First-principles data

Crystal; Case; Method; Remark; Result
the gas-phase reaction HfCl3(NMe2) → HfCl2(NMe2) + Cl; -; ωB97M(2)//PBE0-D3(BJ); not checked against measurements; bond strength as the dissociation enthalpy at T = 298 K 511.5 kJ mol⁻¹
gas-phase reaction SiMe3(SiH3) → SiMe2(SiH3) + Me; -; ωB97M-V//PBE0-D3(BJ); -; "bond strength as the dissociation enthalpy at T = 298 K 376.8 kJ mol⁻¹; Gibbs free energy change of the reaction at 298 K and 1 bar 325 kJ mol⁻¹; Gibbs free energy change of the reaction at 500 K and 1 bar 290 kJ mol⁻¹; Gibbs free energy change of the reaction at 700 K and 1 bar 255 kJ mol⁻¹"
the gas-phase reaction HfCl3(dmp) → HfCl3 + dmp; dmp: 3-dimethylaminopropyl; ωB97M(2)//PBE0-D3(BJ); not checked against measurements; bond strength as the dissociation enthalpy at T = 298 K 408.9 kJ mol⁻¹
gas-phase reaction Si(NMe2)3(OH) → Si(NMe2)2(OH) + NMe2; -; r2SCAN-D4//PBE0-D3(BJ); not checked against measurements; bond strength as the dissociation enthalpy at T = 298 K 377.0 kJ mol⁻¹
gas-phase reaction Cu(OEt) → Cu + OEt; -; r2SCAN-D4//PBE0-D3(BJ); not checked against measurements; bond strength as the dissociation enthalpy at T = 298 K 247.6 kJ mol⁻¹
gas-phase reaction NiCl2(CO) → NiCl2 + CO; -; ωB97M-V//PBE0-D3(BJ); "this method missed its lab check; a ground state's spin is unsure"; "bond strength as the dissociation enthalpy at T = 298 K 46.1 kJ mol⁻¹; Gibbs free energy change of the reaction at 298 K and 1 bar 11 kJ mol⁻¹; Gibbs free energy change of the reaction at 500 K and 1 bar -13 kJ mol⁻¹; Gibbs free energy change of the reaction at 700 K and 1 bar -37 kJ mol⁻¹"
gas-phase reaction TaCl3 → TaCl2 + Cl; -; ωB97M-V//PBE0-D3(BJ); "spin-contaminated; a ground state's spin is unsure"; "bond strength as the dissociation enthalpy at T = 298 K 473.0 kJ mol⁻¹; Gibbs free energy change of the reaction at 298 K and 1 bar 435 kJ mol⁻¹; Gibbs free energy change of the reaction at 500 K and 1 bar 408 kJ mol⁻¹; Gibbs free energy change of the reaction at 700 K and 1 bar 382 kJ mol⁻¹"
gas-phase reaction Si(nBu)F3 → SiF3 + nBu; -; r2SCAN-D4//PBE0-D3(BJ); -; bond strength as the dissociation enthalpy at T = 298 K 378.5 kJ mol⁻¹
gas-phase reaction SeMe(OiPr) → SeMe + OiPr; -; ωB97M(2)//PBE0-D3(BJ); not checked against measurements; bond strength as the dissociation enthalpy at T = 298 K 236.2 kJ mol⁻¹
gas-phase reaction GaF(OH)2 → Ga(OH)2 + F; -; PBE0-D3(BJ); not checked against measurements; "bond strength as the dissociation enthalpy at T = 298 K 503.9 kJ mol⁻¹; ΔS(298 K, 1 bar) for the reaction 137 J/(mol K)"
gas-phase reaction In(iPr)Cl2 → InCl2 + iPr; -; ωB97M(2)//PBE0-D3(BJ); not checked against measurements; bond strength as the dissociation enthalpy at T = 298 K 235.0 kJ mol⁻¹
the gas-phase reaction Rh(CO)3 → Rh(CO)2 + CO; -; PBE0-D3(BJ); not checked against measurements; "bond strength as the dissociation enthalpy at T = 298 K 142.3 kJ mol⁻¹; ΔS(298 K, 1 bar) for the reaction 144 J/(mol K)"